Calculated properties

zincite (OZn), F_O–Na_Zn center, Cs geometry, charge q = 0 by PBEsol at r2SCAN's lattice -> mean distance from Na to 3 O neighbours (for the defect's Na) 2.182 Å, mean distance from F to 3 Zn neighbours (for the defect's F) 2.118 Å